Calculated properties

compound & symmetry & system & theory & result \\
\hline
Fe12PtPd3 & #229 & - & DFT (PBEsol) & lattice parameter a 7.345 Å \\
Ba2LaTaO6 & R-3 & - & r2SCAN meta-GGA & lattice parameter a 6.156 Å; lattice parameter c 14.80 Å \\
MnFe2PtNi2 & #6 & substitutional lithium impurity at the nickel site (Li_Ni) (next to 6 Fe, 2 Mn, 3 Ni and 1 Pt), 8.33% Li-doped & DFT (PBEsol) & lattice parameter a 4.417 Å; b 2.620 Å; lattice parameter c 6.232 Å; ⟨d⟩ from the doped site to its 12 NNs 2.579 Å; relative change in volume per atom -0.006 % \\
InAuSb2 & P3m1 & - & r2SCAN meta-GGA & lattice parameter a 4.338 Å; lattice parameter c 7.785 Å; ρ 7.268 g/cm^3; average nearest-neighbor distance 2.713 Å; smallest interatomic separation 2.675 Å \\
WC-type molybdenum monocarbide & - & substitutional zirconium impurity at the molybdenum site (Zr_Mo), 1/18 substitution & r2SCAN meta-GGA & lattice parameter a 2.928 Å; lattice parameter c 2.826 Å; ⟨d⟩ from the doped site to its 6 NNs 2.288 Å; relative change in volume per atom 1.486 % \\
LiYbCu2P2 & P-3m1 & - & r2SCAN meta-GGA & lattice parameter a 3.953 Å; lattice parameter c 6.532 Å; ρ 6.931 g/cm^3; average nearest-neighbor distance 2.451 Å; smallest interatomic separation 2.332 Å \\
KLi3Ta4O12 & #204 & - & DFT (PBEsol) & lattice parameter a 7.609 Å \\
Ag2Cu3Al8 & #65 & substitutional zinc impurity at the silver site (Zn_Ag), 1/4 substitution & r2SCAN meta-GGA & lattice parameter a 8.259 Å; b 12.16 Å; lattice parameter c 4.135 Å; ⟨d⟩ from the doped site to its 8 NNs 2.577 Å; relative change in volume per atom -0.690 % \\
TlInF3 & #139 & - & HSE06 hybrid DFT & lattice parameter a 4.344 Å; lattice parameter c 20.41 Å; ρ 6.490 g/cm^3; average nearest-neighbor distance 2.295 Å; smallest interatomic separation 2.098 Å \\
Mg2Zn4S5Se & #8 & substitutional gallium impurity at the zinc site (Ga_Zn) (site 2 of 4), 1/12 substitution & r2SCAN meta-GGA & lattice parameter a 14.52 Å; b 3.915 Å; lattice parameter c 9.365 Å; ⟨d⟩ from the doped site to its 4 NNs 2.511 Å; relative change in volume per atom 1.225 % \\
La6Rh2CoPt & #146 & - & r2SCAN meta-GGA & lattice parameter a 7.165 Å; lattice parameter c 19.75 Å \\
Fe2Ir9Ni & #123 & - & r2SCAN meta-GGA & lattice parameter a 3.759 Å; lattice parameter c 11.31 Å \\